Simulation summary

When a Si₂Ge≡Si• defect at the SiO2/Si0.75Ge0.25(110) interface, Si0.75Ge0.25 pseudomorphic to Si (0.8 Å into the Si0.75Ge0.25 from interface 2, total charge +1, reaction: Si-H + H in a bond of the channel → bare Si + H2) is calculated with HISS (remark: one path at one site in one model; an end point may not be fully relaxed; the reactants have a lower arrangement; the same calculation in HSE06 missed its lab check), the reactant-state energy relative to the separated neutral dangling bond, H2 gas molecule and hole at the top of the Si0.75Ge0.25 valence band is -0.10 eV.